Ni3Al [Pm-3m], random distribution of Ni on the Al sublattice, orientational average without atomic motion, starting from ferromagnetic order, defects on 23% of aluminum positions or 5.8 out of 100 sites in the crystal by LDA + Kubo-Greenwood on PBEsol geometries (remark: spin-orbit coupling, which is left out, would probably raise it; functionals differ widely on it; any ferromagnetism of this host is weak, and may not be real) → spin-resolved residual resistivity for spin aligned with the starting magnetization 90 μΩ·cm, spin-down residual resistivity (spin antiparallel to the initial moments) 80 μΩ·cm
interstitial N diffusion along the Σ5 (310)[001] symmetric tilt boundary of CsCl-type RuAl by DFT-PBEsol (remark: not checked against measurements) → segregation energy of the defect from the RuAl lattice interior (negative = trapped at the boundary) -0.69 eV
zinc-blende InP, Cd_In–N_P, charge -1, C3v symmetry, local vibrational mode: the highest of 2, 2-fold degenerate by RPBE at r²SCAN's lattice → harmonic vibrational frequency (64-site supercell, single k-point) 463 1/cm
hydroxylated monoclinic HfO2(001) surface bearing 7.6 bridging OH per nm², reaction O-H* + O-Si(SiCl3)Cl2* → (O)2Si(SiCl3)Cl* + HCl (later ligand exchange; following O-H* + Si2Cl6 → O-Si(SiCl3)Cl2* + HCl; the grafted Si is bonded to two O and one OH of the surface; SiCl3 = trichlorosilyl), cell area 1.06 nm² by RPBE//r²SCAN+rVV10 (remark: r2SCAN+rVV10 missed its lab check on barriers; the saddle covers only part of the step; the saddle may be that of another motion) → barrier height ΔE‡ 1.37 eV
zinc-blende GaAs, Mg_Ga–V_As, charge +1, spin 1/2, about C3v symmetry, nucleus: As with 4 Ga at 2.43 to 2.49 Å, 2.43 Å from the atom with the most spin, mean of 3 alike by DD-PBE0 on HSE06 geometries (remark: this charge is never the stable one; not fully relaxed; the isotropic part lacks core polarization) → isotropic part of the ⁷⁵As hyperfine interaction -1.97 MHz, ⁷⁵As dipolar hyperfine coupling A_dip (A∥ = A_iso + 2A_dip) 5.77 MHz
cubic GaP, Mg_Ga–V_P, charge -1, spin 1/2, about Cs symmetry, nucleus: Ga with 4 P at 2.36 to 2.37 Å, 3.98 Å from the atom with the most spin by r²SCAN on HSE06 geometries → ∫(ρ↑ − ρ↓) dV over the atom's Voronoi cell 0.015 electrons
transition state of the gas-phase silylation Sc(acac)3 + SiH4 → Sc(SiH3)(acac)2 + Hacac, singlet path; Hacac: acetylacetone (enol), acac: acetylacetonate by ωB97X-D3(BJ) → Sc-O distance (breaking bond) 2.28 Å, Mayer bond order of the breaking Sc–O bond 0.58, H-Si distance (breaking bond) 2.22 Å, Mayer bond order of the breaking H–Si bond 0.17, Sc-Si distance (forming bond) 2.86 Å, Mayer bond order of the developing scandium–silicon bond 0.68
gas-phase ion-pair formation e⁻ + CrO2(OEt)2 → CrO2(OEt)⁻ + OEt⁺ (rearranged) + e⁻ by r²SCAN-D4//ωB97X-D3(BJ) (remark: not checked against measurements; the double hybrid and the other functionals disagree) → minimum energy thermochemically required for the reaction at 0 K 7.61 eV
amorphous In-Ga-Zn oxide (In:Ga:Zn = 1:3:2), O atom (bonded to 1 In, 1 Ga and 1 Zn; 3.75 Å from the defect) at an O vacancy (charge +2; the missing O was bonded to 2 Ga and 1 Zn; nearest metals Ga at 1.9 Å, Zn at 2.1 Å, Ga at 2.6 Å, Ga at 3.2 Å and Zn at 3.3 Å) by DFT-r2SCAN (remark: such values missed their lab check; a learned potential made the glass) → nuclear quadrupole coupling constant C_Q of ¹⁷O 3.67 MHz, quadrupole asymmetry parameter η 0.64
AlF3, F primary knock-on atom (PKA), α-AlF3, CN = 2 (Al), 176 atoms, 0 K, knock-on ~3° off an anti-bond direction (away from the bonded neighbour), 29° from the closest bond, θ_c = 57°, miss distance 0.8 Å to the F atom 5.0 Å in front, one MD run with 39.1 eV PKA energy by HSE06 on r²SCAN geometries (remark: not checked against measurements) → E_stored (relaxed defect configuration) 5.36 eV
PH3 adspecies on the Al termination of Ni2Al3(10-11) by rev-vdW-DF2 (remark: this method missed its lab check) → E_ad (negative = bound) -0.73 eV
Br at the Σ5 (210)[001] symmetric tilt grain boundary in bcc Mo, one solute atom per 0.89 nm² by RPBE (remark: only its sign in r2SCAN was checked against measurements) → Rice-Wang ΔW_sep per solute, no solute migration to a better surface site after cleavage (< 0 embrittling) -4.05 eV